HSE06 predicts that Ga2Te5 (digallium pentatelluride) in #12 has an ε_∞ of 11.7, a refractive index n of 3.42, a Δn of 1.194, a normal-incidence reflectance below the band gap of 0.300 and an electronic polarizability volume of 41.8 Å³ per formula unit.

r2SCAN and r2SCAN+rVV10 predicts that SrLaCuTe3 in #63 has a maximum polar-mode LO frequency ω_LO of 175 cm^-1.

r2SCAN and HSE06 predicts that Mn2SiS4 olivine has a static k value of 12.

r2SCAN gives Li2NbO3 in #71 (remark: has imaginary modes; may be too low, without LO-TO splitting) an ω_max of 702 cm^-1.

r2SCAN predicts that Fe3ZnC in #166 has a r.m.s. amplitude of thermal vibration of Fe along the c-axis at T = 298 K of 0.070 angstrom, a Fe RMS displacement ⊥ c at 298 K of 0.071 angstrom, a r.m.s. amplitude of thermal vibration of Zn along the c-axis at T = 298 K of 0.091 angstrom, a Zn RMS displacement ⊥ c at 298 K of 0.075 angstrom, a r.m.s. amplitude of thermal vibration of C along the c-axis at T = 298 K of 0.062 angstrom and a C RMS displacement ⊥ c at 298 K of 0.064 angstrom.

r2SCAN+U predicts that Sr2YFe3O8 in #123 (T = 300 K) has a κ_L,a of 5.1 W/(m·K), a κ_L,b of 5.1 W/(m·K) and a LTC along the c-axis of 3.2 W/(m·K).

r2SCAN+U gives MnSnO4 in #65 (T = 300 K) a κ_L,a of 38 W/(m·K), a κ_L,b of 26 W/(m·K) and a LTC along the c-axis of 55 W/(m·K).

r2SCAN predicts that AgZnGaF6 in #163 has a vibrational free energy at 50 K of 47 meV per atom, a vibrational free energy at 100 K of 44 meV per atom, a vibrational free energy at 200 K of 29 meV per atom, a vibrational free energy at 298 K of 5 meV per atom, a vibrational free energy at 600 K of -107 meV per atom and a vibrational free energy at 1000 K of -314 meV per atom.